Calculated properties

(1 1 1)-oriented cubic NiSi<sub>2</sub> surface [Fm-3m, No. 225], 18.7 Å film by DFT (PBEsol) => surface energy γ 1.24 J m-2
Pt5S2Se8 [P1], Bi substituting for Pt (site 1 of 5), 1 in 10 by rVV10 => energy of substitution 1.03 eV
SiGeN2O [P21] by DFT (PBEsol) => computed E<sub>g</sub> 3.77 eV
rhombohedral Sn<sub>2</sub>SeTe [R-3m, No. 166], neutral selenium monovacancy, 28-atom cell by r2SCAN meta-GGA (remark: doubtful) => total magnetic moment per cell 0.221 μB, maximum site-projected spin moment 0.016 μB
IrO2 [Pa-3], (110) surface, 5.2 Å film by DFT (PBEsol) (remark: doubtful: the cells may differ in a second way, such as a distortion that only some of them made, so their differences needn't come from the stated change) => surface energy γ 2.13 J m-2
NaSbTe2 [P3m1], (11-20) surface, 15.6 Å film by optB86b-vdW (remark: doubtful: the cells may differ in a second way, such as a distortion that only some of them made, so their differences needn't come from the stated change) => electron affinity χ 4.32 eV
(1 0 0)-oriented polar orthorhombic ZrO<sub>2</sub> surface, 10.4 Å film by HSE06@PBE => electron affinity χ 3.09 eV; vs lab value: ZrO2 (phase not stated): electron affinity = 2.5 eV
1T-TiTe<sub>2</sub> [P-3m1, No. 164] by DFT-LDA => formation energy -0.73 eV atom⁻¹; vs lab value: formation enthalpy = -50.9 kcal/mol